Simulation summary

## monoclinic Sb2SiS6 (P2/c)
r²SCAN+rVV10 results
net magnetization: 0.00 μ_B/atom

## Cs4CaI6 (R-3c)
DFT (r2SCAN) results
net magnetization: 0.00 μ_B/atom

## HfMo2O8 (C2/c)
r²SCAN+rVV10 results
net magnetization: 0.00 μ_B/atom

## monoclinic Y2ZnNiSe5 (Pm)
r²SCAN+rVV10 results
remark: the magnetic order is undecided
net magnetization: 0.00 μ_B/atom

## cubic ZrAuIn (F-43m)
DFT (r2SCAN) results
net magnetization: 0.00 μ_B/atom

## tetragonal TiNbS (P4/nmm)
DFT (r2SCAN) results
net magnetization: 0.00 μ_B/atom

## Y2SbO5 (P21/c)
r²SCAN+rVV10 results
net magnetization: 0.00 μ_B/atom

## trigonal Ta8Sn (P-3m1)
DFT (r2SCAN) results
net magnetization: 0.00 μ_B/atom